Computed values

## monoclinic Cd2SnGeP2As2 (space group C2)
r2SCAN meta-GGA results
average volume per atom: 25.3 Å³ per atom